Calculated properties

When the calcium cobalt oxide CaCoO2 (P4/mmm) is calculated with GGA-PBEsol, the DOS near E_F (about ±0.2 eV) is 0.746 states/eV per atom, the mean carrier speed at the Fermi energy is 2.780 10⁵ m/s, the spin polarisation in the vicinity of the Fermi level is -73.04 % and the maximum local spin moment is 1.525 μB.